Simulation summary

When a Zn atom (bonded to 3 O; to 4 O without the defect; 1.93 Å from the defect) at an O vacancy (charge 0; the missing O was bonded to 1 Ga and 2 Zn; nearest metals Zn at 1.5 Å, Ga at 1.7 Å, Zn at 1.9 Å, Zn at 3.2 Å and Zn at 3.5 Å) in amorphous InGaZnO4 quenched at 3 K/ps is calculated with LAK on r²SCAN geometries (remark: such values missed their lab check; a learned potential made the glass), the ⁶⁷Zn quadrupolar coupling constant C_Q is -38.9 MHz.
When HCN(ads) → CN(ads) + H(ads) on IrAl(110) with mixed Al/Ir termination is calculated with harmonic transition-state theory on RPBE//rev-vdW-DF2, the log10 k_fwd (s⁻¹) at 200 °C is 6.7, the log10 k_fwd (s⁻¹) at 300 °C is 7.9, the log10 k_fwd (s⁻¹) at 400 °C is 8.8, the log10 of the reverse rate constant in s⁻¹ at 300 °C, per site at unit coverages is 1.0 and the log10 of the reactive sticking coefficient at 300 °C is -4.9.
When the gas-phase dissociation GeCl2(NMe2)⁻ → GeCl(NMe2) + Cl⁻ is calculated with ωB97M-V//ωB97X-D3(BJ) (remark: not checked against measurements), the D(0 K) is 1.45 eV.
When the aqueous cleavage of the Ti-N bond of Ti(NH2)3-NHTi(NH2)3 (a cluster model of a nitrogen-rich nitride of Ti) by H3PO4 (3 further explicit waters, etchant at 1 mol/L, a path on which the metal first binds the new group) is calculated with ωB97M-V/SMD//B3LYP-D4 (remark: this method missed its lab check; the change with temperature is unreliable; rough, as its top isn't a saddle; the metal has fewer neighbors than in many solids, so may react far more easily than its film; the metal may hold too few waters; ωB97M-V's barriers on metals are below measured ones; forms with a further bridge, which can be much lower, were left out), the ΔG‡ at 80 °C (maximum rise in G from the reactants or any prior minimum) is 53.4 kJ/mol, the log10 of the pseudo-first-order Eyring rate constant per bond in s⁻¹ at 80 °C and 1 mol/L etchant is 5.0, the ΔG‡ at 160 °C (maximum rise in G from the reactants or any prior minimum) is 54.0 kJ/mol and the log10 of the pseudo-first-order Eyring rate constant per bond in s⁻¹ at 160 °C and 1 mol/L etchant is 6.4.
When AlN (wurtzite), In content 4.17% and Y content 4.17% of cation sites (σ = 0, single SQS configuration, Al44In2Y2N48) is calculated with r²SCAN+rVV10 (remark: not checked against measurements), the lattice parameter a is 3.152 Å and the cell length c is 5.029 Å.
We ran r²SCAN+rVV10 on rearranged F-containing amorphous SiO2 after adsorption of 4.1 HF/nm² (1.45 nm² surface cell) (remark: a rebuilt layer, which a real surface needn't reach; from a provisional projection; one patch of a glass that a learned potential made) and found that its ⟨ICOHP⟩ of H–O bonds, added H bound to 1 O is -9.25 eV and its mean ICOBI per H–O bond, added H with 1 O neighbours is 0.75.
We ran RPBE on the asymmetric 67° grain boundary (0 1 -3)/(-3 -2 3) in D023 Al3Zr (remark: not checked against measurements) and found that its GBE is 1.08 J/m².
We ran r²SCAN on decohesion between adjacent (100) planes in Au (gold) (space group Fm-3m) (remark: this method missed its lab check; leaves out plastic flow and lattice trapping) and found that its Griffith fracture toughness K_Ic (min. over crack front orientations) is 0.342 MPa m^0.5 and its maximum Griffith mode-I fracture toughness over crack-front directions is 0.363 MPa m^0.5.
When the electron-induced heterolytic dissociation BCl3(PH3) → BCl3⁻ + PH3⁺ in the gas phase is calculated with B2GP-PLYP-D3(BJ)//ωB97X-D3(BJ) (remark: not checked against measurements), the thermodynamic threshold (T = 0 K) is 9.49 eV.
When atomic H adsorbed on Ir(111) precovered with 7.8 CH per nm² (1.03 nm² cell) is calculated with rev-vdW-DF2, the Bader charge on the adsorbate (net) is -0.08 e, the change in surface work function after adsorption is -0.01 eV and the highest-frequency harmonic mode of the adsorbate is 2091 cm⁻¹.
We ran scalar-relativistic Hartree-Fock on an isolated neutral He–Mg atom pair (lowest-energy state found, zero impact parameter, as a function of c.m. collision energy) (remark: not checked against measurements) and found that its r_min at 1000 eV is 0.1528 Å and its r_min at 3000 eV is 0.0742 Å.
When the aqueous GeCl(OH)2-OGeH3 + OH⁻ reaction (Ge–O cleavage, GeO2 cluster model) (associative pathway, 3 additional explicit waters, etchant concentration 1 mol/L) is calculated with PBE0-D3(BJ)/SMD//B3LYP-D4 (remark: this method missed its lab check), the ΔG‡ at 25 °C (maximum rise in G from the reactants or any prior minimum) is 56.4 kJ/mol and the log10 of the pseudo-first-order Eyring rate constant per bond in s⁻¹ at 25 °C and 1 mol/L etchant is 2.9.
We ran RPBE on rescaled PBEsol geometries on the Mo solute atom at the (111) surface of Cu (copper) (space group Fm-3m) (close-packed, square-faceted A steps separated by 12.4 Å terraces on unreconstructed vicinal (557), one Mo for every 7.6 Å of step) (remark: not checked against measurements; relaxed with another moment than this method's) and found that its terrace-to-step segregation energy (lowest-energy site on each, positive for enrichment at steps) is 0.19 eV, its step energy change Δβ per unit length (Mo moved from terrace to step) is -25 meV/Å, its log10 enrichment factor of the preferred step site over the preferred terrace site from dilute-limit Boltzmann statistics at 25 °C is 3.3, its log10 enrichment factor of the preferred step site over the preferred terrace site from dilute-limit Boltzmann statistics at 200 °C is 2.1 and its log10 enrichment factor of the preferred step site over the preferred terrace site from dilute-limit Boltzmann statistics at 400 °C is 1.4.
When the N primary knock-on atom (PKA) in Si3N4 (trisilicon tetranitride) (β-Si3N4, 182-atom supercell, T = 0 K, single 46.9 eV recoil event, site not on a 3-fold axis, coordinated by 3 Si, initial velocity ≈3° from directly toward one bonded atom, 3° from the vector to a bonded atom and 90° from [0001], Si lying 1.7 Å along and 0.1 Å off the recoil line) is calculated with r²SCAN molecular dynamics, the PKA displacement at t = 293.87 fs is 0.03 Å.
We ran r²SCAN on an In atom (neighbours O at 2.07, 2.12, 2.14, 2.16 and 2.26 Å; nearest metal Zn at 2.99 Å; 2.5 Å from the defect) at an O vacancy holding two H (charge +1; as two H on metals; the missing O was bonded to 2 In and 2 Zn; nearest metals Zn at 2.0 Å, In at 2.0 Å, Zn at 2.2 Å, In at 2.9 Å and Ga at 3.0 Å) in amorphous In-Ga-Zn-O (In:Ga:Zn = 1:1:4) (remark: a learned potential made the glass; the structure isn't a minimum in HSE06; this method's Ga and In couplings were 30 to 70% too small in two measured radicals; the isotropic part lacks core polarization; this form is never the stable one in HSE06) and found that its ¹¹⁵In isotropic hyperfine coupling constant is -78.1 MHz, its principal ¹¹⁵In hyperfine coupling constant of least magnitude is -75.5 MHz, its intermediate-magnitude principal value of the ¹¹⁵In hyperfine tensor is -78.2 MHz and its ¹¹⁵In A-tensor principal value (largest by absolute value) is -80.5 MHz.
When a molybdenum interstitial in monoclinic hafnium(IV) oxide (overall spin moment 1 μB when the defect charge is +1, 0 μB when it is 0) is calculated with HSE (remark: the spin is unsure; the host also self-traps holes; such values missed their lab check), the photoluminescence linewidth at 0 K for recombination of a valence-band hole with the defect in charge state 0 is 0.47 eV.
We ran r²SCAN on an O atom (neighbours Ga at 1.78 Å (which has 4 O), Ga at 1.79 Å (4 O); 2.95 Å from the defect) at an O vacancy holding one H (charge -1; as H on metal; the missing O was bonded to 3 Ga; nearest metals Ga at 1.5 Å, Ga at 1.6 Å, Ga at 2.1 Å, Ga at 2.7 Å and Ga at 3.4 Å) in amorphous In-Ga-Zn-O (In:Ga:Zn = 1:4:1) (remark: such values missed their lab check; a learned potential made the glass; metals trap two of the electrons, and in HSE06 such forms are almost never as stable as charge +1) and found that its nuclear quadrupole coupling constant C_Q of ¹⁷O is -6.81 MHz and its η_Q is 0.23.
When the reaction Al(iPr-amd)I* → Al(iPr-amd)* + I* on Al/Co-terminated CoAl(110) (iPr-amd: N,N'-diisopropylacetamidinate) is calculated with harmonic transition-state theory on RPBE//rev-vdW-DF2, the log10 of the reverse rate constant in s⁻¹ at 300 °C, per site at unit coverages is 7.8.
We ran r²SCAN+rVV10//rev-vdW-DF2 on the surface reaction NBN_ads → BN_ads + N_ads on single-crystal Mo(110) (remark: the same calculation in rev-vdW-DF2 missed its lab check) and found that its transition-state energy relative to the adsorbed reactant is 1.04 eV.
We ran r²SCAN on decohesion at a (111) layer of interstitial fluorine atoms in Al (aluminium) (space group Fm-3m) (1 F per 4 primitive in-plane unit cells (planar density 3.63 × 10¹⁴ cm⁻²), electrically neutral cell, fracture plane between layers initially 2.30 Å apart) and found that its unrelaxed E_sep (opening δ = 2.2 Å) is 0.824 J/m² and its unrelaxed cleavage energy at full separation is 0.972 J/m².
We ran r²SCAN on an O vacancy (charge +1; the missing O was bonded to 2 In and 2 Ga; nearest metals In at 1.8 Å, Ga at 2.0 Å, In at 2.3 Å, Ga at 2.8 Å and Ga at 3.4 Å) in a-InGaO (In:Ga = 2:1) (remark: not checked against measurements; a learned potential made the glass; it may ionize in a larger cell; this form is never the stable one in HSE06) and found that its rms EPR linewidth ΔB_rms (whole pattern, In, Ga and H hyperfine structure) is 294.0 mT, its standard deviation of the full EPR spectrum due to In, Ga and H hyperfine splittings excluding the largest-contributing nucleus is 53.1 mT and its spin delocalization (participation ratio, fraction of the ~180-atom cell) is 0.068.
We ran harmonic transition-state theory on RPBE//rev-vdW-DF2 on the reaction Ni(dmap)* + O* → Ni(CH3N(CH3)CH2C(CH3)O)* + OH* on Ni(111) (dmap: 1-dimethylamino-2-propoxide) and found that its 200 °C forward rate constant per site at unit coverages, log10(k/s⁻¹) is 1.4, its 300 °C forward rate constant per site at unit coverages, log10(k/s⁻¹) is 3.5, its 400 °C forward rate constant per site at unit coverages, log10(k/s⁻¹) is 4.9 and its log10 of the reverse rate constant in s⁻¹ at 300 °C, per site at unit coverages is 3.5.
When the ligand redistribution BBr3(g) + BH3(g) → BHBr2(g) + BH2Br(g) is calculated with PW6B95-D3(BJ)//ωB97X-D3(BJ) (remark: not checked against measurements), the enthalpy change at 298 K from the separated reactants to the singlet activated complex of step 1 of 2 is -15.1 kJ/mol.
We ran PBE0-D3(BJ)//ωB97X-D3(BJ) on the gas-phase dissociative ionization e⁻ + Zr(OH) → Zr + OH⁺ + 2 e⁻ (remark: not checked against measurements; an atom's spin-orbit lowering may be too small) and found that its thermodynamic threshold (T = 0 K) is 18.10 eV.
We ran r²SCAN on a single interstitial Ga atom in a-Al2O3 (q = +1, cell-to-cell mean) (remark: not checked against measurements; a learned potential made the glass; a lower path may be missing) and found that its energy barrier to migrate 10 Å from the most stable site is 3.77 eV.
We ran r²SCAN on SrAl2Si2 (space group P-3m1) (r2SCAN structure) and found that its average Fermi velocity is 4.11 ×10⁵ m/s.
When the reaction Ru(acac)2(CO)2* → Ru(CH3C(O)CHC(CH2)O)(acac)(CO)2* + H* on Ru(0001) precovered with 13.2 Al per nm² (1.59 nm² cell, acac: acetylacetonate) is calculated with optB88-vdW//rev-vdW-DF2 (remark: the same calculation in rev-vdW-DF2 missed its lab check on clean surfaces' barriers; the surface itself rearranges; the search may have missed a lower arrangement of the layer), the TS energy vs. gas-phase reactant is -2.23 eV.
When one H2 molecule in porous OSG low-k dielectric (SiCOH) with Si:CH3 = 3:2 (represented by Si27C18O45H54) is calculated with transition-state theory on PBE0-D3(BJ) on r²SCAN+rVV10 geometries (remark: not checked against measurements; the glass is a bond-switching model; may be far too high, as there is hardly a barrier; uncertain by an order of magnitude or more; a real film may be far more permeable; in some cells a lower path may be missing, or the gas only turns or shifts at the saddle, or the top is approximate, as no saddle converged, or one of the path's saddles is unconfirmed, so the barrier may be too low), the median log10 gas permeability over 5 cells (mol·m⁻¹·s⁻¹·Pa⁻¹, dilute limit, 25 °C) is -10.9, the median log10 gas permeability over 5 cells (mol·m⁻¹·s⁻¹·Pa⁻¹, dilute limit, 200 °C) is -11.0 and the median log10 gas permeability over 5 cells (mol·m⁻¹·s⁻¹·Pa⁻¹, dilute limit, 400 °C) is -11.0.
When interstitial H near the interface of amorphous Al2O3 on amorphous SiO2 (2.1 Å into the amorphous Al2O3 from interface 1, bonded to 1 O at charge +1, bonded to 2 Al at charge -1) is calculated with HISS (remark: one site in one model; shallow levels aren't counted; its depth differs with its charge), the preferred charge state for a Fermi level at the valence band top of amorphous Al2O3 is 1 e and the stable charge state at the CBM of amorphous Al2O3 is -1 e.
We ran transition-state theory on rev-vdW-DF2//r²SCAN+rVV10 on the reaction H* + H* → H2(g) (recombinative desorption) at neighbouring atoms of two dimers in one row (Si-H and Si-H) on otherwise clean Si0.5Ge0.5(001)-2×1 (2.46 nm² cell) (remark: r2SCAN+rVV10 missed its lab check on barriers; one random arrangement of the alloy) and found that its base-10 logarithm of the barrier-crossing rate constant in s⁻¹ at 400 °C is 0.4, its base-10 logarithm of the barrier-crossing rate constant in s⁻¹ at 600 °C is 3.4, its base-10 logarithm of the barrier-crossing rate constant in s⁻¹ at 800 °C is 5.3 and its base-10 logarithm of the barrier-crossing rate constant in s⁻¹ at 1000 °C is 6.6.
When non-polar orthorhombic (Pbcn) HfO2 with Al on 12.5% of the cation sites and compensating vacancies on 3.12% of the O sites, with the dopants filling adjacent cation planes in turn, normal to the polar phase's a axis (variable-cell relaxation to zero stress, Hf28Al4O62 supercell) is calculated with GGA-PBEsol (remark: not checked against measurements), the minimum pseudocubic lattice parameter is 4.883 Å, the b_pc (a_pc ≤ b_pc ≤ c_pc) is 5.147 Å and the length of the longest pseudocubic cell edge is 5.601 Å.
We ran PBE0-D3(BJ)//ωB97X-D3(BJ) on the gas-phase reaction CH3CH2OH + cyclo[OSiH2OSiH2] → CH3CH2OSiH2OSiH2OH (second reactant: a molecular model of a siloxane ring of two Si; surface modeled: silica) (remark: not checked against measurements) and found that its enthalpy of reaction at 298 K is -128.2 kJ/mol.